Formula  Theory  Remark  Transition-state energy relative to the adsorbed reactant [eV]
the reaction MoN(PF3)2* → MoN(PF3)* + PF3* on Mo/N-terminated β-Mo2N(001)  RPBE//rev-vdW-DF2  the barrier may be too low, as DFT didn't follow the whole path; an earlier saddle may be higher  0.83